Calculated properties

Cl substituting for Al at the coincidence interface of Al-terminated θ-CuAl2(001) with Ta-terminated WC-type TaN(0001), one solute atom per 1.08 nm², matched at 3:15 surface cells, rotated by 15°, TaN strained by 0.1% and -3.7% | r2SCAN meta-GGA (remark: not checked against measurements; an idealized interface, with no sites tried inside the TaN; the fracture surfaces are metastable; the host has moments that may be an artifact; the conductor would break within itself first) | surface segregation energy of a substitutional solute from bulk CuAl2 onto the CuAl2 fracture surface (< 0 when bound) -4.17 eV